{"compound": "ilmenite-type ZnGeO3", "space_group": "R-3", "method": "DFT-HSE06", "ΔE_f [eV/atom]": -1.68}
{"compound": "SrCu2SiS4", "space_group": "P-42c", "method": "DFT-r2SCAN", "ΔE_f [eV/atom]": -0.89}